Pb3HfTi2S9 (Cmmm, orthorhombic) by SevenNet-l3i5 (machine-learned potential) -> formation energy per atom -0.88 eV/atom
Ba2TiSnO6 (P4mm, tetragonal) by MACE-MPA-0 (machine-learned potential) -> formation energy per atom -2.78 eV/atom
ordered Cd0.5Hg0.5S (Ima2, orthorhombic) by MACE-MPA-0+D3(BJ) (machine-learned potential) -> formation energy per atom -0.44 eV/atom
LaAl2TiO6 (P3m1, trigonal) by r2SCAN+rVV10 (remark: doubtful: it includes the strain energy of another functional's geometry) -> formation energy per atom -2.92 eV/atom
PdFe (Pm-3m, cubic) by DFT-r2SCAN (remark: not the ground state) -> formation energy per atom -0.02 eV/atom
ordered Sr0.5Ba0.5TiO3 (P4/mmm, tetragonal) by DFT-PBE -> formation energy per atom -3.11 eV/atom
ordered Si0.25Ge0.75 (C2/m, monoclinic) by DFT-PBEsol -> formation energy per atom 0.01 eV/atom
NaMnTlO3 (Fddd, orthorhombic) by PBE+U -> formation energy per atom -1.58 eV/atom
AlTaO4 (C2/m, monoclinic), P-1-ordered, unlike-pair fraction 65% by DFT-PBE -> formation energy per atom -2.88 eV/atom
Lu2Zn17 (R-3m, rhombohedral) by SevenNet-0 (machine-learned potential) -> formation energy per atom -0.21 eV/atom
InCu7O4 (C2/m, monoclinic) by DFT-r2SCAN -> formation energy per atom -0.49 eV/atom
ordered Ta0.5Nb0.5P (Imm2, orthorhombic) by DFT-PBEsol -> formation energy per atom -1.07 eV/atom